First-principles data

We ran r2SCAN on triclinic GaAl$_3$S$_2$Se$_4$ in #1 and found that its volume is 24.3 Å³/atom.